Calculated properties

Ir_6 cluster on the clean m-WO3(001) surface (lowest-energy structure lying parallel to the surface) was studied in r2SCAN+rVV10, where its shortest Ir-Ir internuclear distance in the cluster equals 2.31 Å, its minimum distance to surface O atoms equals 1.93 Å, its sum of the Bader charges of the cluster atoms equals 1.43 e, its net Hirshfeld spin moment of the cluster equals 1.1 Bohr magnetons and its cluster–substrate binding energy excluding the relaxation of the detached cluster (positive = bound) equals 8.26 eV.